When BaCuAuF$_6$ in C2, #5 is calculated with r2SCAN (remark: without LO-TO splitting), the highest zone-center phonon is 551 cm⁻¹.
When Hf$_2$TiMnAl$_3$ in P6mm, #183 is calculated with r2SCAN (remark: doubtful; without LO-TO splitting), the highest zone-center phonon is 476 cm⁻¹.
When BeHg$_2$ZnTe$_4$ in R3m, #160 (+2.4% biaxial strain in the (10-10) plane, other dimensions held) is calculated with r2SCAN (remark: without LO-TO splitting), the highest zone-center phonon is 434 cm⁻¹.
We ran SevenNet-0 (machine-learned potential) on AgIn$_2$AsS$_2$ in I$\bar{4}$m2, #119 (remark: without LO-TO splitting) and found that its highest zone-center phonon is 257 cm⁻¹.